Calculated properties

formula & space group & functional & remark & B0 [GPa] & experiment \\
\hline
cubic Ba2HfFeO6 & Fm-3m & PBEsol & doubtful & 178 & - \\
tetragonal ordered Cd0.8Hg0.2O & I4/m & PBEsol & - & 143 & - \\
monoclinic BAl3N2As2 & Cm & PBEsol & - & 123 & - \\
ZrTiNi & P4/nmm & HSE06 & - & 138 & - \\
Ca2CuO4 & I4/mmm & HSE06 & - & 135 & - \\
MgRuGa & I4mm & HSE06 & - & 90 & - \\
tetragonal CaTiPt2Ga & I-4m2 & PBEsol & - & 120 & - \\
orthorhombic barium metaantimonate & Pbam & HISS & - & 154 & - \\
Ni5Al3 & Cmmm & r²SCAN & - & 187 & - \\
trigonal HfWSe2Te2 & P3m1 & rVV10 & - & 37 & - \\
rhombohedral MgWCl6 & R-3 & r²SCAN & - & 32 & - \\
chalcopyrite copper indium selenide & - & r²SCAN & - & 61 & bulk modulus 48 GPa (chalcopyrite) \\
tetragonal Hf4W & I4/m & PET-OMat-S (machine-learned potential) & - & 98 & - \\
trigonal ordered Sr0.5Ca0.5AuP & P-3m1 & PBEsol & - & 76 & - \\
Mg2HgZn3Se6 & P3m1 & PBEsol & - & 55 & - \\
rhombohedral CdPbBr6 & R-3 & HSE06 & - & 17 & - \\
Lu2Zr2Se7 & Fd-3m & PBEsol & - & 70 & - \\
rhombohedral Na3PS3 & R3m & PBEsol & - & 23 & - \\
orthorhombic ordered TiS0.5Se0.5Te & Imm2 & PBEsol & - & 42 & - \\
SrGaPO & P3m1 & PBEsol & - & 74 & - \\
tetragonal Ba2Co2OSe2F2 & I4/mmm & SevenNet-l3i5 (machine-learned potential) & - & 70 & - \\
monoclinic Ta2Ru2CN & Pm & PET-OMat-S (machine-learned potential) & - & 216 & - \\
tetragonal YAgSe2 & P-421m & PET-MAD-S 1.6 (machine-learned potential) & - & 55 & - \\
tetragonal V2Fe3Al & P4/mmm & PBEsol & - & 229 & - \\